Computed values

We ran HISS on an N vacancy in the near-interface region of a SiO2/Si3N4 heterostructure (within a-Si3N4, 3.1 Å beyond interface 1, first shell of 3 Si) (remark: one site in one model; a nearby site is lower; a lower state of another sort isn't counted; not converged with the cell's size; the same calculation in HSE06 missed its lab check) and found that its effective correlation energy U (charge -2) is -1.17 eV and its effective correlation energy U (charge -3) is 1.29 eV.
When tetragonal (P42/nmc) Hf0.5Zr0.5O2 with La on 12.5% of the cation sites, Ge on 6.25% of the cation sites and compensating vacancies on 3.12% of the O sites (stress-free, one quasi-random Hf13Zr13La4Ge2O62 cell) is calculated with r²SCAN+rVV10 (remark: not checked against measurements; the tetragonal cell is distorted, and is tetragonal only on average; the atoms moved further after the cell was relaxed, which leaves some stress), the mean optical permittivity is 4.76.
We ran rev-vdW-DF2 on the band of the S-H stretch of SH bonded to Zn (the lower in wavenumber of 2 such; one mode per cell) on ZnS(110) (B3 structure) with a partially dissociated H2S layer (1:1 with surface Zn, one-third present as SH + H) (1.2 nm² per periodic cell) (remark: not checked against measurements) and found that its infrared intensity (per cell, field normal to the surface) is 5.8 km/mol.
We ran rev-vdW-DF2 on CH2CHCHC* → CHCHCHC* + H* on the Si-terminated tetragonal WSi2(112) surface and found that its C-H distance in the transition state (breaking bond) is 1.74 Å, its magnitude of the transition state's imaginary frequency (rigid slab) is 870 cm-1, its net Bader charge on the adsorbate in the transition state is -2.60 e and its zero-point correction to the forward barrier is -0.18 eV.
When the gas-phase dissociative electron attachment e⁻ + ZrCp2Cl2 → ZrCp2Cl + Cl⁻ is calculated with r²SCAN-D4//ωB97X-D3(BJ) (remark: not checked against measurements), the thermochemical threshold energy at 0 K is 0.80 eV.
When the gas-phase DEA pathway from GeCl3(NiPr2) to the fragment anion NiPr2⁻ and its neutral counterpart GeCl3 is calculated with r²SCAN-D4//ωB97X-D3(BJ) (remark: not checked against measurements), the thermochemical threshold energy at 0 K is 2.02 eV.
When the gas-phase dissociation ZrCl3(dmp) → ZrCl2(dmp) + Cl (dmp: 3-dimethylaminopropyl) is calculated with B2GP-PLYP-D3(BJ)//ωB97X-D3(BJ) (remark: not checked against measurements), the bond dissociation energy at 0 K is 4.99 eV.
We ran CCSD(T)//PBE0-D3(BJ) on the gas-phase reaction Ti(OMe)3(OEt) → Ti(OMe)2(OEt) + OMe (remark: not checked against measurements) and found that its bond dissociation enthalpy at 298 K is 398.7 kJ/mol.
When the reaction MoCl5 → MoCl5* (between the inhibitors) at a full inhibitor layer of aniline (bound by aniline + OH* → C6H6N* + H2O; 3.6 per nm²) on wurtzite CoO(0001) with 5.7 bridging OH per nm² (a model of native cobalt oxide) (in-plane cell area 1.40 nm²) is calculated with HSE06-D3(BJ)//r²SCAN+rVV10 (remark: not checked against measurements; its electronic state is in doubt; the top may be a constrained point on the way into the layer), the transition-state energy (relative to the separated reactants) is -1.19 eV.
We ran ωB97M-V//ωB97X-D3(BJ) on cleavage of the Si(NCO)–NCO bond in gas-phase Si(NCO)2 (remark: not checked against measurements) and found that its bond dissociation energy at 0 K is 4.78 eV.
We ran ωB97M-V/SMD//B3LYP-D4 with no outer waters on [Ru(C7H6N2)(H2O)5]3+ in water (octahedral, doublet, ligand bound by 1 ring N, protonated at ring N; ligand, in any protonation state: benzimidazole) and found that its intrinsic atomic orbital charge on Ru is 1.39 e, its intrinsic atomic orbital charge on the benzimidazole ligand is 0.42 e, its mean intrinsic atomic orbital charge per water ligand is 0.24 e, its intrinsic atomic orbital charge on the most positive H is 0.456 e and its spin population on Ru is 0.91.
When an extra Ru atom in organosilicate glass (SiCOH) with CH2 as a quarter of its bridges (+2 charge state, Fermi level at the middle of the gap, averaged over supercells using the most stable site in each) is calculated with DD-PBE0 on r²SCAN geometries (remark: not checked against measurements; the glass is a bond-switching model), the solution energy (against a free Ru atom) is 0.95 eV.